Calculated properties

crystal & case & theory & remark & fraction of the CBM probability density in layer 1 from the bottom [%] & fraction of the CBM probability density in layer 2 from the bottom [%] & fraction of the CBM probability density in layer 3 from the bottom [%] & fraction of the CBM probability density in layer 4 from the bottom [%] \\
\hline
GaS multilayer (N = 4) with stacking sequence (AbbA)(BccB)(AbbA)(BaaB) & stacking sequence read from the bottom up, capital letters denote anions & HSE06 on r²SCAN+rVV10 geometries & not checked against measurements & 2 & 28 & 47 & 23 \\